DFT results

PbBi2HfO6 (R3) was studied in MACE-MPA-0 (machine-learned potential), where its elastic constant C11 equals 106.9 GPa, its elastic constant C12 equals 105.0 GPa, its elastic constant C13 equals 41.98 GPa, its elastic constant C33 equals 69.45 GPa and its elastic constant C44 equals 17.42 GPa.